Simulation summary

rev-vdW-DF2 gives Al/Co-terminated CoAl(110) with adsorbed CH3CC a q_ads (Bader) of -0.96 e, a work-function difference between the surface with and without the adsorbate, one adsorbate per 0.91 nm² of -0.51 eV and a wavenumber of the stiffest harmonic adsorbate mode of 3000 cm-1. r2SCAN ΔSCF gives an O atom (bonded to 3 Hf at 2.06 to 2.15 Å; 4.6 Å into the monoclinic HfO2(010) from the electrode's outer plane) in a stack of W(110)/m-HfO2(010)/W(110) MIM structure with 5.6 added oxygen atoms per nm² (remark: atoms' shifts narrowly missed their lab check; one small model of the interface; the shift's zero is unsure by a few tenths of an eV) an O 1s XPS chemical shift referenced to the average binding energy of sites 3 to 5.5 Å from the metal in monoclinic HfO2(010) of -0.25 eV. r2SCAN + one-dimensional multiphonon theory with HSE06 coupling predicts that Ru(i) in alpha-Al2O3 [R-3c, no. 167] (net spin 1 μB at charge -1 and 0 μB at charge -2) (remark: one charge is never the lowest (negative U); such values missed their lab check badly, and real capture can be far faster) has a direct multiphonon electron capture cross-section at 300 K, charge state -1 of 2.1e-16 cm². PBEsol (partly with r2SCAN force constants) + T-matrix and Boltzmann transport gives Ti(Zn) in wurtzite OZn [P6_3mc, no. 186] (charge +2, no free-carrier scattering, averaged over directions) (remark: the same calculation in r2SCAN missed its lab check on dopants that give free carriers; the defect's scattering is probably a little low) a defect concentration nd that lowers κL by 10% at 300 K of 3.3e+19 per cm³ and a defect concentration nd that lowers κL by 50% at 300 K of 4.8e+20 per cm³. PBEsol on HSE06 geometries gives As on Si's site next to interstitial O in alpha-quartz SiO2 [P3221] (charge 0, spin 1/2, about C1 symmetry, nucleus: O with 1 Si at 1.62 Å and 1 As at 1.78 Å, 2.2 Å from the atom with the most spin) a ¹⁷O isotropic hyperfine coupling constant of -9.98 MHz, a ¹⁷O anisotropic HFCC A_aniso (A∥ = A_iso + 2A_aniso) of -37.9 MHz, a ¹⁷O CQ of -5.52 MHz and a spin density integrated over the atom's Voronoi cell of 0.218 electrons. rev-vdW-DF2 gives Ni/Si-terminated NiSi(111) with adsorbed SiCl3N(CH3)2 a nearest-neighbour N_ads–Si_surf distance of 2.27 angstrom, an intramolecular C–N bond length of the adsorbed species of 1.50 angstrom, an intramolecular N–Si bond length of the adsorbed species of 1.80 angstrom and a longest Si–Cl bond in the adsorbed species of 2.05 angstrom. DFT (r2SCAN) gives a Ga atom (bonded to 4 O; 3.14 Å from the defect) at an O vacancy (charge +2; the missing O was bonded to 2 In and 1 Zn; nearest metals In at 2.3 Å, In at 2.4 Å, Zn at 2.8 Å, In at 2.8 Å and In at 3.1 Å) in amorphous In-Ga-Zn oxide (In:Ga:Zn = 2:1:2) (remark: such values missed their lab check; a learned potential made the glass) a ⁷¹Ga quadrupole coupling constant (C_Q) of -9.8 MHz and a quadrupole asymmetry parameter η of 0.40. DFT (r2SCAN) predicts that an In atom (neighbours O at 2.05, 2.08, 2.14, 2.17 and 2.19 Å; nearest metal In at 3.36 Å; 5.17 Å from the defect) at an O vacancy (charge +1; the missing O was bonded to 1 In, 1 Ga and 2 Zn; nearest metals Ga at 1.8 Å, In at 2.0 Å, Zn at 2.6 Å, Zn at 2.8 Å and Zn at 2.9 Å) in amorphous In-Ga-Zn oxide (In:Ga:Zn = 3:1:2) (remark: a learned potential made the glass; the structure isn't a minimum in HSE06; this form is never the stable one in HSE06) has a local s spin magnetization inside the PAW sphere of 0.002 electrons, a p-orbital spin population in the atom's PAW sphere of 0.002 electrons and a d component of the site-projected spin magnetisation (PAW sphere) of 0.001 electrons.